[ωB97M-V/SMD//B3LYP-D4] first intermediate in the aqueous cleavage of the Si-Si bond of SiH3-SiH3 (a cluster model of silicon) by NH2O⁻, 3 further explicit waters, etchant at 1 mol/L, associative path; at this point: adduct: Si–Si(leaving group) Wiberg bond index = 0.97, IAO partial charge of the central Si = 0.51 e, IAO partial charge of the leaving silicon atom = 0.31 e, Wiberg bond order of the new Si–O bond = 0.33